We ran ωB97M-V//ωB97X-D3(BJ) on gaseous AlH(nBu) (name: butylhydridoaluminium) (remark: not checked against measurements) and found that its vertical ionization energy is 6.83 eV, its vertical first electron affinity is 0.57 eV, its electron affinity E(optimized neutral) − E(optimized anion) is 1.03 eV and its anion VDE is 1.28 eV.
When gaseous MoBr2(CO)3 (name: dibromotricarbonylmolybdenum) is calculated with PBE0-D3(BJ)//ωB97X-D3(BJ) (remark: not checked against measurements; a ground state's spin is unsure), the vertical ionization energy is 8.63 eV, the first adiabatic ionization energy is 8.29 eV, the vertical first electron affinity is 2.50 eV and the electron affinity E(optimized neutral) − E(optimized anion) is 3.30 eV.